rhombohedral TlHCl2 in R-3m, #166 by r²SCAN → enthalpy of formation -0.85 eV per atom